| Crystal | Space group | System | Method | Remark | Result |
|---|---|---|---|---|---|
| gas-phase dissociation Sc(SiMe3)Cl2 → ScCl2 + SiMe3 | - | - | ωB97M-V//ωB97X-D3(BJ) | not checked against measurements | bond dissociation energy (BDE) at 0 K 2.27 eV |
| bare Ru(0001) | - | reaction Hf(NMe2)4 → Hf(NMe2)3* + NMe2* (Hf(NMe2)4 = tetrakis(dimethylamido)hafnium) at a full inhibitor layer of thiophene (bound by thiophene → C4H4S*; 2.5 per nm²), 1.57 nm² cell | optB88-vdW//r2SCAN+rVV10 | not checked against measurements | E(adsorbed products) − E(separated reactants) -0.23 eV |
| BaRh2Si2 | P21/c, monoclinic | relaxed using the r2SCAN functional, b the shortest axis and a the longest | LAK | - | Fermi velocity averaged over the Fermi surface 3.79 ×10⁵ m/s |
| ZnO (P63mc) with Nb on 2.78% of the Zn sites (1.2×10²¹ cm⁻³) | - | periodic array of neutral dopants, at the undoped r2SCAN lattice, site symmetry m, no spin-orbit coupling | TASK on r2SCAN geometries | not checked against measurements | calculated band gap of the pristine host 2.069 eV |
| single Ti adatom on suspended single-layer 1H-MoS2 containing one S vacancy in its upper face, at 6% biaxial tension | - | deposited from above, final relaxed position | r2SCAN+rVV10 | this method missed its lab check | height relative to the layer mid-plane (negative below) 1.23 Å |
| CO⁺ formation by elimination of neutral RuBr2 from gas-phase RuBr2(CO)⁺ | - | - | ωB97M-V//ωB97X-D3(BJ) | not checked against measurements; a ground state's spin is unsure | dissociation energy D_0 6.36 eV |
| H3PO4 attack on a Si(OH)3-OSiF3 cluster representing SiO2 with Si–O bond rupture in aqueous medium | - | 3 added explicit waters, c(etchant) = 1 mol/L, along the associative path | PBE0-D3(BJ)/SMD//B3LYP-D4 | this method missed its lab check; the change with temperature is unreliable | per-bond log10 TST rate (rate in s⁻¹) for 1 M etchant at T = 80 °C 1.5; per-bond log10 TST rate (rate in s⁻¹) for 1 M etchant at T = 160 °C 1.5 |
| Bi-doped GaAs (F-43m, 6.9×10²⁰ cm⁻³, 3.12% of As sites substituted) | - | periodic charge-neutral doping, pristine r2SCAN lattice constants | DFT-r2SCAN | not checked against measurements | calculated energy gap change attributable purely to doping-induced lattice strain -0.089 eV |
| amorphous InGaZnO4 | - | Ga atom (bonded to 4 O; 3.95 Å from the defect) at an O vacancy holding one H (charge +1; as H on metal; the missing O was bonded to 1 Ga and 2 Zn; nearest metals Zn at 1.9 Å, Zn at 2.1 Å, Ga at 2.1 Å, Zn at 2.8 Å and In at 3.3 Å) | DFT-r2SCAN | not checked against measurements; a learned potential made the glass; includes a lasting rearrangement of the glass; without the cell's charged background, about 0.2 eV higher per unit of positive charge; with the core hole its sign may differ | initial-state Ga 1s core-level binding energy shift relative to the Ga average in the defect-free film -0.15 eV; initial-state contribution to the Ga 1s binding energy shift, referenced to the same atom with no defect present -0.38 eV |
| beta-Si3N4 | - | P atom occupying a N lattice site, 3-fold Si-coordinated N site, mean distance 1.74 Å, total magnetic moment 1 μB for q = -1 and 0 μB for q = -2, metastable configuration for q = -1 | HISS | one charge is never the lowest (negative U); such barriers missed their lab check, and real ones can be far lower | classical activation energy for electron capture at charge -1, from the CC diagram 0.25 eV; Marcus electron-capture barrier, q = -1 0.32 eV; hole capture barrier from Marcus theory (initial charge state -2) 2.42 eV |
| dissociation of adsorbed SiCl3CH3 into adsorbed CH3 and SiCl3 on the Si-terminated NiSi2(111) surface | - | - | harmonic transition-state theory on r2SCAN+rVV10//rev-vdW-DF2 | the same calculation in rev-vdW-DF2 missed its lab check on barriers | log10 of the rate constant of the forward reaction in s⁻¹ at 200 °C -6.8; log10 of the rate constant of the forward reaction in s⁻¹ at 300 °C -3.3; log10 of the rate constant of the forward reaction in s⁻¹ at 400 °C -0.9; base-10 logarithm of the per-site reverse rate constant in s⁻¹ at 300 °C and unit coverages -11.2; log₁₀ of the surface reaction probability per collision from the gas phase at 300 °C -16.1 |
| AlN(0001) with 3/4 ML NH2 and 1/4 ML NH3 on the top-layer Al atoms | - | reaction N-H* + butanal → N-(butanal·H)*, lateral cell area: 1.00 nm² | HSE06-D3(BJ)//r2SCAN+rVV10 | r2SCAN+rVV10 missed its lab check on barriers; the polar slab has an unscreened field | E_TS − E(separated reactants) 0.27 eV |
| isolated Se⁰–Re⁰ atom pair | - | unrestricted formalism, lowest electronic state obtained | scalar-relativistic r2SCAN | - | ⟨S²⟩ at 1.4 Å 0.76; ⟨S²⟩ at 1.5 Å 0.76; ⟨S²⟩ at 1.6 Å 0.76; ⟨S²⟩ at 1.8 Å 3.78; ⟨S²⟩ at 2 Å 8.77; ⟨S²⟩ at 2.2 Å 8.79 |
| SiN(CH3)2* + H* → HN(CH3)2* + Si* step on the Si-terminated (112) facet of tetragonal MoSi2 | - | - | rev-vdW-DF2 | the saddle is only one stage's, and another may be higher; DFT didn't follow the whole path | breaking N-Si bond distance at the TS 1.84 Å; N-H separation at the saddle point for the nascent bond 1.40 Å; TS imaginary mode frequency with a frozen slab (absolute value) 1263 cm⁻¹; q_Bader(ads) at the TS 0.03 e; ZPE difference between transition state and initial state -0.05 eV |
| gas-phase dissociation MoO(NMe2)2 → MoO(NMe2) + NMe2 | - | - | r2SCAN-D4//ωB97X-D3(BJ) | not checked against measurements | bond dissociation energy (BDE) at 0 K 3.04 eV |
| isolated F⁰–Hg⁰ atom pair | - | lowest electronic state found, relative to the separated-atom limit | scalar-relativistic CCSD(T) | not checked against measurements | interaction energy at a separation of 1.2 Å 30.72 eV; interaction energy at a separation of 1.3 Å 17.85 eV; interaction energy at a separation of 1.4 Å 9.813 eV; interaction energy at a separation of 1.5 Å 4.889 eV; interaction energy at a separation of 1.6 Å 1.936 eV; interaction energy at a separation of 1.8 Å -0.711 eV |